Simulation summary

Crystal; Space group; Case; Theory; Remark; Result
Co3GeSi2; #19; -; r2SCAN meta-GGA; -; calculated band gap 0.00 eV
LiTlCl2; I4/mcm; -; r2SCANh; -; volume 24.1 Å³ per atom
KPbBi; P63mc; -; r2SCAN+rVV10; -; "density 6.48 g/cm³; energy above competing phases 23 meV/atom; cohesive energy 2.53 eV/atom"
Cs3Rb2CuSb2; R-3m; -; r2SCAN+rVV10; -; formation energy -0.52 eV per atom
Tm3AuN; #63; -; r2SCAN meta-GGA; 4f moments left out; "largest atomic moment 0.11 μB; magnetisation 0.11 T; size of the spin polarisation at Fermi level 23 %"
Cr3RhN; Pm-3m; no spin; r2SCAN meta-GGA; -; volume 10.8 Å³ per atom
La2MgNiO6; #14; -; DFT (PBE); -; volume 11.8 Å³ per atom
KNiCrF6; #10; -; r2SCAN+U+rVV10; -; formation energy -2.81 eV per atom